Calculated properties

[rev-vdW-DF2] MoH2(cyclo[CCHCHCHCH])Cp adsorbed on Si-terminated tetragonal MoSi2(112): nearest-neighbour Mo_ads–Si_surf distance = 2.45 Å, nearest-neighbor distance from adsorbate Mo to surface Mo = 3.38 Å, nearest-neighbour C_ads–Si_surf distance = 1.92 Å, nearest-neighbour H_ads–Mo_surf distance = 1.83 Å, nearest-neighbour H_ads–Si_surf distance = 1.77 Å, longest Mo-C bond length in the adsorbate = 2.40 Å